DFT results

| formula | space group | case | functional | remark | E_surf [J m-2] |
|---|---|---|---|---|---|
| Cd2Cr3IrS8 | P4332 | (111) surface | DFT-r2SCAN | may be polar | 1.07 |